First-principles data

| Formula | Case | Theory | Remark | Mixing energy relative to isostructural CdGeBr₆ and CdGeCl₆ sheets [meV per atom] |
|---|---|---|---|---|
| CdGeBrCl₅ | isolated sheet | optB88-vdW | doubtful: it includes the strain energy of another functional's geometry | 0.784 |